First-principles data

CuTi2H2 in I4/mmm, No. 139 | HSEsol | N(E) within ~0.2 eV of EF 0.286 states/eV per atom
SrAu3Si2 in C2/m, (100) surface, 14.6 Å film | HISS (remark: doubtful: it includes the strain energy of another functional's geometry) | surface energy σ 0.87 J/m2
Ag3Ca3As2Sb(10-10) surface in P-62m, No. 189, film 12.5 angstroms in thickness | r2SCAN+rVV10 | work function Φ 2.33 eV
Ga3AlAs3Sb in R3m, (11-20) surface, 4.1 Å film | DFT-HSE06 | ⟨dNN⟩ 2.426 Å | height difference between the highest and lowest nuclei in the film 2.995 Å | shortest interatomic distance 2.391 Å
Pt2Al in I4/mmm, neutral O interstitial, 27-atom cell | rMS-RPBEl | N(E) within ~0.4 eV of EF 0.351 states/eV per atom
RhNaK2H6 in P-3m1, No. 164 | DD-RSH-CAM | computed largest energy gap near the Fermi level 6.301 eV | computed HOMO-LUMO energy gap ΔEHL 6.301 eV
NiCo3O8 in R-3m, No. 166 | rVV10 (remark: without LO-TO splitting) | maximum zone-center phonon frequency (no LO-TO splitting) 569 cm⁻¹
NbW3Si8 in P4/mmm, neutral Si vacancy (site 4 of 4), 48-atom cell | DFT-HSE06 | N(E) within ~0.4 eV of EF 0.241 states/eV per atom
Al5Ni2Co2Ru(010) surface in Amm2, No. 38, film 4.0 angstroms in thickness | DFT-HSE06 (remark: doubtful: it includes the strain energy of another functional's geometry) | surface energy σ 2.02 J/m2
GaZrSe(100) surface in P4/nmm, No. 129, film 9.1 angstroms in thickness | HISS | N(E) within ~0.2 eV of EF 0.435 states/eV per atom
Ni3IrSe8 in P-3m1, No. 164, isolated sheet, 1L | r2SCAN+D3(BJ) | ΔEf -0.20 eV per atom
CrTi2Te4 in C2/m | PBEsol+DMFT | largest long-lived d-shell local moment in the paramagnetic state 3.542 Bohr magnetons | instantaneous d-shell moment (maximum over sites) 3.754 Bohr magnetons